According to MACE-MPA-0 (machine-learned potential), Fe2CoNi (P4/mmm) has a Hill shear modulus of 57.31 GPa, a Young's modulus (Voigt–Reuss–Hill average) of 153.2 GPa, a single-crystal elastic constant C11 of 190.5 GPa, a single-crystal elastic constant C12 of 116.3 GPa, a single-crystal elastic constant C13 of 153.3 GPa and a single-crystal elastic constant C33 of 199.6 GPa. At the PET-OMat-S (machine-learned potential) level, monoclinic BiSb₃Se₃Te₃ (Cm) shows a Hill shear modulus of 13.93 GPa, a Young's modulus (Voigt–Reuss–Hill average) of 32.69 GPa, a Hill-averaged Poisson ratio of 0.173, a longitudinal sound speed in the polycrystalline material of 2.438 km s⁻¹, a polycrystalline transverse sound velocity of 1.532 km s⁻¹ and a θD^el of 155.9 K. At the PET-OMAD-S+D3(BJ) (machine-learned potential) level, monoclinic ordered Mg₀.₅Zn₀.₅I₂ (P2/m) shows a Hill shear modulus of 16.82 GPa, a Young's modulus (Voigt–Reuss–Hill average) of 41.78 GPa and a Hill-averaged Poisson ratio of 0.242. According to PBEsol+D3(BJ), trigonal BiSrSbO₆ (P312) has a Hill shear modulus of 38.89 GPa, a Young's modulus (Voigt–Reuss–Hill average) of 101.7 GPa, a highest Gamma-point phonon wavenumber of the calculated cell of 609.3 cm^-1, a Hill-averaged Poisson ratio of 0.308, a longitudinal sound speed in the polycrystalline material of 4.754 km s⁻¹ and a polycrystalline transverse sound velocity of 2.504 km s⁻¹. According to SevenNet-l3i5+D3(BJ) (machine-learned potential), monoclinic Bi₂Sb₂Se₃TeS₂ (Cm) has a Hill shear modulus of 15.11 GPa, a Young's modulus (Voigt–Reuss–Hill average) of 39.01 GPa, a highest Gamma-point phonon wavenumber of the calculated cell of 224.8 cm^-1 and a ΔH_mix relative to Bi₂Sb₂Se₃Te₃ (Cm) and Bi₂Sb₂Se₃S₃ (Cm) of -12.40 meV/atom. According to PBEsol, GaB3Sb4 (P-43m) (remark: doubtful: the k-mesh, or the interpolation on it, may be too coarse) has a Hill shear modulus of 51.44 GPa, a Young's modulus (Voigt–Reuss–Hill average) of 128.9 GPa, a single-crystal elastic constant C11 of 142.8 GPa, a single-crystal elastic constant C12 of 58.99 GPa, a single-crystal elastic constant C44 of 58.99 GPa and a Hill-averaged Poisson ratio of 0.253. At the PBEsol level, monoclinic Mg₄SeSTe₂ (Pm) shows a Hill shear modulus of 13.15 GPa, a Young's modulus (Voigt–Reuss–Hill average) of 35.78 GPa, a highest Gamma-point phonon wavenumber of the calculated cell of 323.4 cm^-1, a ΔH_mix relative to Mg₂SeTe (Pmn21) and Mg₂STe (Pmn21) of 1.528 meV/atom, a Hill-averaged Poisson ratio of 0.360 and a longitudinal sound speed in the polycrystalline material of 4.216 km s⁻¹. At the PET-OMat-S (machine-learned potential) level, monoclinic Ni₂Fe (P2/m) shows a Hill shear modulus of 84.68 GPa, a Young's modulus (Voigt–Reuss–Hill average) of 217.1 GPa, a Hill-averaged Poisson ratio of 0.282, a longitudinal sound speed in the polycrystalline material of 5.677 km s⁻¹, a polycrystalline transverse sound velocity of 3.128 km s⁻¹ and a θD^el of 465.6 K.